Q: What does r²SCAN give for Ti2Ir2PdCuAl2 in P-4m2?
A: The NN Ir–Al separation is 2.63 angstrom, the NN Ti–Cu separation is 2.63 angstrom, the NN Ti–Ir separation is 2.63 angstrom and the NN Pd–Al separation is 2.66 angstrom.

Q: What does r²SCAN give for Y3Ir2Au in P4/mmm?
A: The size of the spin moment per iridium atom with spin-orbit interaction included is 0.24 Bohr magnetons.

Task: estimate the r²SCAN result for Sc6FeCo in I4/mmm.
Answer: mean combined spin moment of each Fe atom and the polarization it induces 1.17 Bohr magnetons and mean combined spin moment of each Co atom and the polarization it induces 1.96 Bohr magnetons

Q: What does r²SCAN give for Li4MgGa in P6/mmm, no. 191?
A: The N(E_F) is 0.35 per eV per atom.

Task: estimate the r2SCAN+rVV10 shifted to the HSE06 gap result for AgBi2Cl8 in P-1, no. 2.
Answer: real part of the refractive index at 589 nm with the electric field 61° off the b axis 1.61, 589 nm refractive index along an indicatrix axis inclined at 53° to a 1.98 and refractive index at 589 nm at 8° to the c axis 2.33

Q: What does r²SCAN give for Hg2Mo2TeO9 in P2_1/c, no. 14?
A: The calculated bandgap is 2.29 eV.

Q: What does r²SCAN give for CdZnS2 in R3m?
A: The basal-plane hole effective mass is 0.61 m₀ and the c-axis hole effective mass is 2.0 m₀.

Task: estimate the r²SCAN result for Sc3GaCN in P-3m1.
Answer: carbon 2p occupation number per atom 3.4, occupied C 2p band center relative to the Fermi level -1.36 eV, nitrogen 2p occupation number per atom 4.2 and occupied N 2p band center relative to the Fermi level -3.82 eV

Task: estimate the r²SCAN result for La3FeWO6S3 in P6_3/m, no. 176.
Answer: basal-plane hole effective mass 15 m₀ and c-axis hole effective mass 1.3 m₀

Task: estimate the r²SCAN result for PdZn3 in Pmmn, no. 59.
Answer: λ at the reflectance dip 440 nm and reflectance at the local minimum of the reflection spectrum 40 %

Task: estimate the r2SCAN+rVV10 result for C18H18N2S2 in Cc.
Answer: heat of formation -0.03 eV atom⁻¹

Task: estimate the r2SCAN+U+rVV10 result for TlGeVCl6 in P312.
Answer: V local moment 1.79 Bohr magnetons

Q: What does r²SCAN give for YAgSn2 in P4/mmm, no. 123?
A: The real dielectric function ε_1(633 nm) is -12 and the imaginary part of the dielectric constant at a wavelength of 633 nm is 19.

Task: estimate the r2SCAN+rVV10 result for NaAg3HfSe4 in P-43m, no. 215.
Answer: energy above the convex hull 71 meV atom⁻¹, E_coh per atom 3.88 eV atom⁻¹, ρ_calc 5.70 g cm⁻³ and formation energy with SOC -0.757 eV atom⁻¹

Task: estimate the r²SCAN result for HfPd6Zn5 in Cmmm.
Answer: bare Drude plasma energy 4.67 eV, smallest principal value of unscreened ħω_p 2.89 eV, energy of the lowest plasmon mode 11.67 eV, percentage of solar radiation absorbed by an opaque slab 41 %, luminous transmittance of a 10 nm thick film 24 % and hyperbolic bandwidth 0.00 eV

Task: estimate the r²SCAN result for Y4ScS5 in I4/mmm, no. 139.
Answer: Im ε_inter at ħω = 3 eV 1.1 and Im ε_inter at ħω = 5 eV 3.4